First-principles data

| Compound | System | Theory | Remark | Result |
|---|---|---|---|---|
| unsupported 10-cation-layer ZrO2 (112) slab cleaved from the tetragonal P42/nmc phase | indexed on a 3.6 × 3.6 × 5.2 Å cell, bare | r2SCAN on r2SCAN+rVV10 geometries | not checked against measurements | specific surface energy (mean of both faces) 1.66 J/m2; energy with respect to the bulk monoclinic (P21/c) phase 461.9 meV per cation; polymorph energy of the bulk from which the slab was cut, measured from the monoclinic (P21/c) bulk 79.8 meV per cation; vacuum-level difference ΔE_vac between the two sides (absolute value) 0.00 eV |
| a free-standing (110) film of 8 cation layers cut from monoclinic (P21/c) Hf0.5Zr0.5O2 | Hf and Zr in alternate planes, with 1 H2O taken up on each face per 38 Å² cell | one-shot HSE06 on r2SCAN+rVV10 orbitals and geometries | the same calculation in r2SCAN+rVV10 missed its lab check | specific surface energy (mean of both faces, relative to the crystal and free H2O at 0 K) 0.71 J/m2; E_ads per H2O on the clean slab (negative if exothermic) -1.749 eV |
| unsupported 8-cation-layer HfO2 (112) slab cleaved from the tetragonal P42/nmc phase | indexed on a 3.6 × 3.6 × 5.2 Å cell, with 1 NH3 taken up on each face per 36 Å² cell | r2SCAN+rVV10 | not checked against measurements; it may have no barrier to the lower form; only metastable | specific surface energy (mean of both faces, relative to the crystal and free NH3 at 0 K) 1.23 J/m2; energy measured from the monoclinic (P21/c) bulk and a reservoir of free NH3 at 0 K 476.8 meV per cation; E_ads per NH3 on the clean slab (negative if exothermic) -1.945 eV; excess energy over the most stable geometry identified for the same slab 27 meV per cation |